Computed values

| crystal | symmetry | case | method | mean atomic volume [A^3/atom] |
|---|---|---|---|---|
| tetragonal Al3MoNi2 | P4/mmm | - | optB88-vdW | 13 |
| CsMgBeI5 | P1 | - | PET-MAD-S 1.6 (machine-learned potential) | 42 |
| triclinic AgCu2Pd6Zn3 | P-1 | - | DFT-r2SCAN | 14 |
| cubic Al4Pt4Ta3V | P-43m | - | PET-OMat-S (machine-learned potential) | 18 |
| Y2ScN2 | Cm | - | DFT-r2SCAN | 17 |
| orthorhombic AlBaInSe2Te2 | Ama2 | - | vdW-DF3-opt1 | 33 |
| trigonal HgMgTe2 | P3m1 | - | MS-PBEl | 35 |
| SiSeSF5 | Cm | - | r²SCAN+D3(BJ) | 15 |
| tetragonal HgTe2Zn | I-42d | under 4.5 GPa pressure | Stillinger-Weber (force field) | 28 |
| tetragonal CuIn2Nb | P4/mmm | - | DFT (LDA) | 17 |
| BaPtZn2Si | I4mm | - | HSEsol | 20 |
| Pt5GeSi3 | Amm2 | - | DFT-r2SCAN | 16 |